Simulation summary

HfMn2Ga4 (Immm) / DFT (PBEsol) / volume 15.0 Å3/atom
InScPt2Ga2 (P-3m1), at 2.5 GPa / DFT (PBEsol) / volume 16.6 Å3/atom
Zr2TiPt4Si4 (Immm), +2.4% uniaxial strain along [010] / DFT (PBEsol) / volume 16.0 Å3/atom
ordered AlP0.5As0.5 (Pmn21), -1.2% uniaxial strain along [010] / DFT (PBEsol) / volume 21.5 Å3/atom